Simulation summary

[r2SCAN+rVV10//rev-vdW-DF2] surface reaction C2H5_ads → CH3_ads + CH2_ads over Mo(111) (remark: the same calculation in rev-vdW-DF2 missed its lab check): activation barrier from the adsorbed reactant = 1.17 eV
[optB88-vdW//rev-vdW-DF2] the reaction Al(iPr-amd)(C2H5)2* → Al(C2H5)2* + iPr-amd* on Al/Co-terminated CoAl(110), iPr-amd: N,N'-diisopropylacetamidinate (remark: the same calculation in rev-vdW-DF2 missed its lab check): activation barrier from the adsorbed reactant = 0.05 eV, energy of the transition state relative to the gas-phase reactant = -1.41 eV
[optB88-vdW//rev-vdW-DF2] the reaction chain-C6* → CCCC* + C2* on Al-terminated γ-TiAl(110), chain-C6: a chain of bare carbon atoms (remark: the same calculation in rev-vdW-DF2 missed its lab check): activation barrier from the adsorbed reactant = 0.98 eV
[r2SCAN+rVV10//rev-vdW-DF2] dissociation of adsorbed CH3N(CH3)CHO into adsorbed CH3N(CH)CH3 and O on Cu(111) (remark: the same calculation in rev-vdW-DF2 missed its lab check): activation barrier from the adsorbed reactant = 1.66 eV, energy of the transition state relative to the gas-phase reactant = 0.78 eV
[optB88-vdW//rev-vdW-DF2] CHNH* → HCN* + H* on the Si/Ti-terminated C54-TiSi2(131) surface (lattice parameters a < b < c) (remark: the same calculation in rev-vdW-DF2 missed its lab check): activation barrier from the adsorbed reactant = 1.08 eV
[RPBE//rev-vdW-DF2] dissociation of adsorbed CH3NC(CH3)NCH into adsorbed CH3NC(CH3)NC and H on Ru(10-15): activation barrier from the adsorbed reactant = 0.18 eV
[RPBE//rev-vdW-DF2] the reaction CH3CH(C)NCHC* → CH3C(C)NCHC* + H* on Ni(111): activation barrier from the adsorbed reactant = 0.72 eV
[r2SCAN+rVV10//rev-vdW-DF2] dissociation of adsorbed CH3C(CH)OH into adsorbed CH2C(CH)OH and H on Pt(111) (remark: the same calculation in rev-vdW-DF2 missed its lab check): activation barrier from the adsorbed reactant = 0.84 eV
[rev-vdW-DF2] Al(CH3)3F(a) → Al(CH3)2F(a) + CH3(a) at the Al-terminated RuAl(100) surface (remark: this method missed its lab check; the saddle has no imaginary mode on a rigid slab): activation barrier from the adsorbed reactant = 0.09 eV
[optB88-vdW//rev-vdW-DF2] the reaction SiHBr* → SiH* + Br* on Si-terminated hexagonal MoSi2(10-11) (remark: the same calculation in rev-vdW-DF2 missed its lab check): activation barrier from the adsorbed reactant = 0.37 eV
[RPBE//rev-vdW-DF2] the reaction HF* → F* + H* on Ni/Si-terminated NiSi(111): activation barrier from the adsorbed reactant = 0.35 eV, energy of the transition state relative to the gas-phase reactant = 0.30 eV
[r2SCAN+rVV10//rev-vdW-DF2] B2* → 2 B* on Al/Rh-terminated RhAl(110) (remark: the same calculation in rev-vdW-DF2 missed its lab check; the barrier may be too low, as DFT didn't follow the whole path): activation barrier from the adsorbed reactant = 0.80 eV
[rev-vdW-DF2] dissociation of adsorbed CHCHO into adsorbed CHCO and H on Rh(211) (remark: this method missed its lab check): activation barrier from the adsorbed reactant = 0.81 eV
[rev-vdW-DF2] decomposition of adsorbed SiCl3N(C(CH3)(NCH3))(CH3) to adsorbed SiCl2N(C(CH3)(NCH3))(CH3) and an adsorbed chlorine atom on Si-terminated MnP-type RhSi(011) (lattice parameters b < a < c) (remark: this method missed its lab check; a lower, chelated state may have been missed; the saddle is mainly another motion than the bond's breaking): activation barrier from the adsorbed reactant = 0.45 eV
[r2SCAN+rVV10//rev-vdW-DF2] CNH2* → NH2* + C* reaction on aluminum-terminated θ-CuAl2(001) (remark: the same calculation in rev-vdW-DF2 missed its lab check): activation barrier from the adsorbed reactant = 0.88 eV
[RPBE//rev-vdW-DF2] Al–ligand bond cleavage on Al-terminated Al3Ti(110) (Al(CH3CH(CH2)CH3)I* → AlI* + CH3CH(CH2)CH3*): activation barrier from the adsorbed reactant = 0.55 eV